Calculated properties

Calculations on Bi_Te in rhombohedral Sb2Te3 (space group No. 166) (on the 6c site with 3 Sb neighbours at a mean 3.00 Å, with the pure elements as reservoirs) with HSE06 (remark: an unsure finite-size correction; not checked against measurements) yield a defect formation energy with EF halfway between the VBM and CBM of 0.17 eV, a ground-state defect charge for EF − EV = Eg/2 of -1 e and a formation energy (charge -1, Fermi level at VBM) of 0.41 eV.
With r2SCAN molecular dynamics, we obtain for one impact of a neutral 50 eV Ar atom on reconstructed bare β-Si3N4(0001) (incident along the normal, aimed at a point 0.1 Å from the middle of the widest gap between the top atoms, on a line that passes 0.24 Å from N 1.7 Å below the top and 1.54 Å from Si 1.9 Å below the top, slab at 0 K, depths below the host's highest atom, negative above it) (remark: one trajectory, not a mean) a total kinetic energy of the slab atoms after 38.7 fs of 19.30 eV, a total kinetic energy of the slab atoms after 83.9 fs of 6.27 eV, a total kinetic energy of the slab atoms after 150.9 fs of 6.78 eV, a total kinetic energy of the slab atoms after 201.3 fs of 4.88 eV, a total kinetic energy of the slab atoms after 229.1 fs of 4.39 eV and a total kinetic energy of the slab atoms after 271.2 fs of 3.06 eV.
With rev-vdW-DF2, we obtain for an ordered monolayer of the alcohol C12H26O (R-OH → RO* + ½ H2, R = dodecyl) on bare Ag(111) surface (5.56 molecules per nm², 2 per cell) (remark: this kind of calculation missed its lab check; such changes were mostly too negative) a work function change upon coating of -0.76 eV.
Calculations on the gas-phase abstraction Rh(Me-amd)(CO)2 + Cl → Rh(CH3NC(CH2)NCH3)(CO)2 + HCl (Me-amd: N,N'-dimethylacetamidinate) with transition-state theory with Eckart tunneling on PBE0-D3(BJ)//ωB97X-D3(BJ) (remark: not checked against measurements; overstated, as the saddle lies below the reactants; the pair may be trapped as a complex) yield a log₁₀ of the rate coefficient in cm³ molecule⁻¹ s⁻¹ at 100 °C in the high-pressure limit of -9.4, a log₁₀ of the rate coefficient in cm³ molecule⁻¹ s⁻¹ at 200 °C in the high-pressure limit of -9.4, a log₁₀ of the rate coefficient in cm³ molecule⁻¹ s⁻¹ at 300 °C in the high-pressure limit of -9.4 and a log₁₀ of the rate coefficient in cm³ molecule⁻¹ s⁻¹ at 400 °C in the high-pressure limit of -9.5.
Calculations on an ordered monolayer of the amine C10H6F17N (R-NH2 → RNH2*, R = 1H,1H,2H,2H-perfluorodecyl) on pristine m-ZrO2(001) (1.86 molecules per nm², 1 per cell) with rev-vdW-DF2 (remark: this kind of calculation missed its lab check; such changes were mostly too negative; the surface may rebuild to a lower form) yield a work function shift ΔΦ on coating (vacuum-level step, excluding band bending) of -0.54 eV.
Calculations on a Ga atom (bonded to 4 O; 3.91 Å from the defect) at an O vacancy (charge +2; the missing O was bonded to 4 In; nearest metals In at 2.2 Å, In at 2.5 Å, In at 2.5 Å, In at 2.6 Å and In at 3.1 Å) in amorphous oxide with a metal composition of In:Ga:Zn = 4:1:1 with LAK on r2SCAN geometries (remark: such values missed their lab check; a learned potential made the glass) yield a ⁷¹Ga quadrupolar coupling constant C_Q of -8.5 MHz.
Calculations on the reaction SbH3(g) → SbH2* + H* (dissociative adsorption; SbH2 goes to the Ge atom and H to the Sn atom) at the two atoms of one dimer (bare Ge and bare Sn) on 2×1 reconstruction of the clean Ge(001) surface (2.56 nm² cell) with RPBE//r2SCAN+rVV10 (remark: not checked against measurements) yield an E_ads of the unreacted molecule (negative = bound) of -0.20 eV and a reaction energy relative to the separated reactants of -0.79 eV.
Calculations on Al_B in h-BN (space group No. 194) (at the measured lattice, charge -1, spin 1/2, about Cs symmetry, nucleus: N with 3 B at 1.43 to 1.49 Å, 1.49 Å from the atom with the most spin, mean of 2 alike) with r2SCAN on HSE06 geometries (remark: this charge is never the stable one) yield a ¹⁴N nuclear quadrupole coupling constant of -0.54 MHz and a local spin population from Voronoi analysis of 0.042 electrons.
Calculations on CF2 on AlN(10-10) with every top Al capped by one OH and every top N capped by one H (coverage 1.08 per nm², intact) with ωB97M-V//r2SCAN+rVV10 (remark: not checked against measurements; the surface is metastable, as it has a lower form; at best metastable, as a reacted form is lower in r2SCAN+rVV10) yield an E_ads (negative for stable adsorption) of -0.23 eV.
With r2SCAN, we obtain for polar Pca2₁ ZrO2 with cation-site fractions of 9.38% Ga and 9.38% V (stress-free, one quasi-random Zr26Ga3V3O64 cell, single domain, axis 1 the long one and 3 along the polarization as counted from fluorite) (remark: not checked against measurements; the polar phase is strongly distorted) a d33 of 1.0 pm/V, a d31 of -24.6 pm/V, a d32 of 0.5 pm/V, a d15 of -34.6 pm/V, a d24 of 10.5 pm/V and an effective thin-film piezoelectric constant d33,f, clamped in plane, along c of -3.49 pm/V.
With r2SCAN, we obtain for an O atom (bonded to 1 In and 2 Ga; 2.94 Å from the defect) at an O vacancy holding one H (charge -1; as H on metal; the missing O was bonded to 1 In and 2 Ga; nearest metals Ga at 1.3 Å, Ga at 1.8 Å, In at 2.4 Å, Ga at 3.1 Å and Ga at 3.6 Å) in amorphous indium-gallium oxide (1:5 In:Ga) (remark: not checked against measurements; a learned potential made the glass; the structure isn't a minimum in HSE06; it may ionize in a larger cell; metals trap two of the electrons, and in HSE06 such forms are almost never as stable as charge +1; without the cell's charged background, about 0.2 eV higher per unit of positive charge; with the core hole its sign may differ) an initial-state oxygen 1s core-electron binding energy minus its mean value in the film without defects of -0.39 eV and an initial-state chemical shift of the O 1s XPS binding energy from the same atom's defect-free value of -0.06 eV.
Calculations on pyridine adsorbed on α-cristobalite SiO2(101) with 4.9 OCH3 per nm² (coverage 0.61 per nm², intact) with HSE06-D3//r2SCAN+rVV10 (remark: not checked against measurements; distant slab atoms move, so it may depend on the cell's size) yield an E_ads (negative for stable adsorption) of -0.46 eV.
Calculations on an F atom (bonded to B, and to Zn of the surface; one of 2 alike) of intact adsorbed BF3 on hydroxylated wurtzite ZnO(0001), with 5.6 bridging OH per nm² (coverage 0.92 per nm²) with r2SCAN+rVV10 (remark: the slab has an unscreened polarization field; a bond of the surface opens) yield a F–B bond length of 1.44 Å, a F–Zn bond length to the surface of 2.18 Å and a z coordinate relative to the highest non-hydrogen atom of the slab without adsorbate of 0.8 Å.
With HSE06 ΔSCF on r2SCAN+rVV10 geometries, we obtain for a surface Hf atom (bonded to 6 O, and to F of the adsorbate; 1.9 Å below the adsorbate-free surface's top heavy atom) beside intact adsorbed CH2F2 on hydroxylated (-111) surface of monoclinic HfO2 with 2.3 terminal and 2.3 bridging OH groups per nm² (coverage 0.76 per nm²) (remark: its lab check passed, but had no case like this; less sure for a transition metal in a compound) a Hf 4f7/2 relative binding energy (substrate line set to zero) of 0.25 eV.
With r2SCAN, we obtain for a nearest-neighbor N_O–V_Y pair in cubic Y2O3 (charge +2, C1 symmetry, local vibrational mode: the 3rd highest of 3) (remark: its lab check passed, but had no case like this) a change in harmonic vibrational frequency on ¹⁵N labelling of the ¹⁴N atom of the defect of -5.0 cm^-1.
With TASK on r2SCAN geometries, we obtain for AlAs (F-43m) with Ge replacing 3.12% of the Al atoms (6.8×10²⁰ cm⁻³) (periodic array of neutral dopants, at the undoped r2SCAN lattice, no spin-orbit coupling) (remark: not checked against measurements; one dopant per cell can't show mixed charge states) a number of free carriers per dopant atom in the host bands of 0.00.
With RPBE//rev-vdW-DF2, we obtain for atomic P overlayer on the Al-Ru co-terminated (110) face of RuAl (1.01 nm² cell) (remark: not checked against measurements) an adlayer formation energy per adsorbate at 1.0/nm², with gaseous PH3 and H2 as reference states of -1.62 eV, an adlayer formation energy per adsorbate at 3.9/nm², with gaseous PH3 and H2 as reference states of -1.64 eV, an adlayer formation energy per adsorbate at 5.9/nm², with gaseous PH3 and H2 as reference states of -1.31 eV, an adlayer formation energy per adsorbate at 7.9/nm², with gaseous PH3 and H2 as reference states of -1.14 eV, an adlayer formation energy per adsorbate at 9.9/nm², with gaseous PH3 and H2 as reference states of -1.02 eV and an adlayer formation energy per adsorbate at 11.8/nm², with gaseous PH3 and H2 as reference states of -0.84 eV.
Calculations on Ru substituting for Sc at the coincidence interface of Al3Sc(111) with Ru(0001) (substituting on the most compressed Sc site, one solute atom per 0.87 nm², matched at 3:13 surface cells, rotated by 16.1°, Ru strained by 2.7% and 2.7%) with r2SCAN (remark: not checked against measurements; an idealized interface, with no sites tried inside the Ru) yield a solute segregation energy, referenced to a substitutional site in bulk Al3Sc (negative values favour segregation) of -1.16 eV.
With r2SCAN, we obtain for Br on As's site in CuAu-ordered GaAlAs2 (space group P-4m2) (an ordered alloy) a Q_Bader(Br), q = +2 of -0.78 e, a Q_Bader(Br), q = +1 of -0.82 e and a Q_Bader(Br), q = 0 of -0.83 e.
With r2SCAN molecular dynamics, we obtain for the recoil ejection of WF from the surface of initially adsorbate-free W(110) slab with F added at an areal density of 4.7 nm⁻² (kick along the outward normal to the group WF as a whole with ligands that it shared with its neighbours, which has 10 W-W, 1 W-F and 1 F-W bonds to the surface and whose W lies 1.52 Å below the highest atom, 0.85 nm² cell at 0 K, one trajectory after a recoil of 11.75 eV) a magnetic moment summed over the atomic spheres of the WF at 16.11 fs of 0.00 μ_B, a magnetic moment summed over the atomic spheres of the WF at 33.52 fs of 0.00 μ_B, a magnetic moment summed over the atomic spheres of the WF at 51.32 fs of 1.50 μ_B, a magnetic moment summed over the atomic spheres of the WF at 74.58 fs of 2.78 μ_B, a magnetic moment summed over the atomic spheres of the WF at 98.11 fs of 3.12 μ_B and a magnetic moment summed over the atomic spheres of the WF at 132.54 fs of 3.57 μ_B.
With harmonic transition-state theory on RPBE//rev-vdW-DF2, we obtain for the cleavage of CH3NH* into CH3N* and H* on the Al/Cu-terminated (101) surface of θ-phase CuAl2 a base-10 logarithm of the forward reaction rate constant in s⁻¹ at 200 °C of 0.2, a base-10 logarithm of the forward reaction rate constant in s⁻¹ at 300 °C of 2.5, a base-10 logarithm of the forward reaction rate constant in s⁻¹ at 400 °C of 4.1 and a log10 of the site-normalized backward rate constant in s⁻¹ at unit coverages, 300 °C of 2.2.
Calculations on a Ga atom (bonded to 4 O; 3.15 Å from the defect) at an O vacancy (charge +2; the missing O was bonded to 2 In and 1 Zn; nearest metals Zn at 2.2 Å, In at 2.6 Å, In at 2.6 Å, Zn at 2.9 Å and In at 3.1 Å) in amorphous oxide with a metal composition of In:Ga:Zn = 3:1:2 with HSE06 on r2SCAN geometries (remark: such values missed their lab check; a learned potential made the glass) yield a ⁷¹Ga quadrupolar coupling constant C_Q of -10.5 MHz.
Calculations on Ru_Si in 4H-SiC (4H polytype, hexagonal (h) Si site, charge +1, 1 unpaired electron, no free-carrier scattering, 1e20 defects/cm³) with r2SCAN + T-matrix and Boltzmann transport (remark: this method missed its lab check on dopants that give free carriers; leaves out scattering by the defect's spin or reorientation; rough, as its electronic state depends on the k-points; sensitive to a small gap between the defect's levels) yield an average inverse relaxation time for phonon-defect scattering at 2 THz (mass term only) of 0.59 ns⁻¹, an average inverse relaxation time for phonon-defect scattering at 3 THz (mass term only) of 4.2 ns⁻¹, an average inverse relaxation time for phonon-defect scattering at 4 THz (mass term only) of 24 ns⁻¹, an average inverse relaxation time for phonon-defect scattering at 6 THz (mass term only) of 360 ns⁻¹, an average inverse relaxation time for phonon-defect scattering at 8 THz (mass term only) of 90 ns⁻¹ and an average inverse relaxation time for phonon-defect scattering at 12 THz (mass term only) of 63 ns⁻¹.
With G0W0@ωB97X-D3(BJ)//ωB97X-D3(BJ), we obtain for gaseous CpH (name: cyclopentadiene) an ionization energy of occupied level 1, counted from the highest, degenerate levels grouped of 8.6 eV, an ionization energy of occupied level 2, counted from the highest, degenerate levels grouped of 11.0 eV, an ionization energy of occupied level 3, counted from the highest, degenerate levels grouped of 12.7 eV, an ionization energy of occupied level 4, counted from the highest, degenerate levels grouped of 13.2 eV, an ionization energy of occupied level 5, counted from the highest, degenerate levels grouped of 14.0 eV and an ionization energy of occupied level 6, counted from the highest, degenerate levels grouped of 15.1 eV.
With r2SCAN on r2SCAN+rVV10 geometries, we obtain for an N atom (in C12H29N3Ta; bonded to 2 C and Ta; one of 2 alike) of the adsorbed product of the step O-H* + Ta(NtBu)(NEt2)3 → O-Ta(NtBu)(NEt2)2* + HNEt2 on hydroxylated hexagonal La2O3(0001), with 10.0 OH per nm² (coverage 0.83 per nm²) (remark: one of several forms of this termination; the surface is metastable, as it has a lower form; the product may have lower forms; a little less sure, as it converged slowly) an atoms-in-molecules (AIM) charge on N with the core vacancy present and its charge counted of -1.18 e and a Bader electrons gained by the adsorbate upon core-hole creation (overestimates the charge transfer) of 0.17.
Calculations on a near-interface As dangling bond back-bonded to three Ga atoms in HfO2/GaAs(110) (1.2 Å into the GaAs from interface 2, the lower (110) face of GaAs against HfO2, total charge +1, reaction: As-H → bare As + H in a nearby bond) with HSE06 + transition-state theory with a kT/h prefactor (remark: one path at one site in one model; the bonds that change differ from those named; a carrier stays in the bands, so the reacting atoms have another charge; not checked against measurements) yield a log10 of the zero-point-energy-corrected forward reaction frequency in Hz (s⁻¹) at 125 °C of -4.0, a log10 of the zero-point-energy-corrected forward reaction frequency in Hz (s⁻¹) at 400 °C of 3.2, a log10 kr (s⁻¹, ZPE-corrected, T = 125 °C) of -4.1 and a log10 kr (s⁻¹, ZPE-corrected, T = 400 °C) of 3.1.
Calculations on W_i in wurtzite GaN (space group No. 186) (charge +2, spin 1, about Cs symmetry, nucleus: Ga with 3 N at 1.87 to 2.09 Å, 1 W at 2.38 Å and 5 Ga at 2.45 to 2.72 Å, part of the defect, 2.38 Å from the atom with the most spin) with r2SCAN on HSE06 geometries yield a nuclear quadrupole coupling constant (NQCC) of gallium-69 of -65.7 MHz and a local spin population from Voronoi analysis of 0.022 electrons.
With PBEsol, we obtain for tetragonal TiAl (space group No. 123) (L10 structure, in uniaxial strain normal to (100), lateral lattice held) (remark: not checked against measurements; in r2SCAN an instability sets in before the peak) an ideal strength under uniaxial strain (first maximum of the true stress) of 24.4 GPa and a critical engineering strain εc at peak tensile stress of 27 %.
With binary-encounter-Bethe (BEB) theory on Hartree-Fock orbitals with an ωB97M-V threshold, we obtain for gaseous GeMe3(OtBu) (name: (tert-butoxy)trimethylgermane) (remark: this method missed its lab check) a maximum total EI cross section of 23.8 Å².
Calculations on Ti on Si's site in Si2N2O (space group Cmc21) (net spin 1 μB at charge -1 and 2 μB at charge -2) with HSE06 (remark: one charge is never the lowest (negative U); such barriers missed their lab check, and real ones can be far lower) yield a classical electron trapping barrier from configuration-coordinate potential energy curves, defect charge -1 before capture of 0.16 eV and an electron capture barrier from Marcus theory (initial charge state -1) of 0.16 eV.
With r2SCAN, we obtain for substitutional C on the O site near the amorphous Al2O3/bixbyite In2O3(001) interface (0.4 Å into the amorphous Al2O3 from interface 1) (remark: one site in one model; one charge is only metastable; the same calculation in HSE06 missed its lab check) a -1/-2 thermodynamic transition level with respect to the VBM of bixbyite In2O3 of 1.71 eV.
With HSE06 (relaxed in HSE06) + transition-state theory with r2SCAN prefactors, we obtain for hydrogen interstitial (H_i) in a-In-Ga-Zn-O with In:Ga:Zn = 2:2:1 (remark: a learned potential made the glass; the activation energy is too high, to judge by measurements) a standard deviation among samples of the activation energy of the defect diffusivity D, charge +1, 100 to 400 °C of 0.14 eV.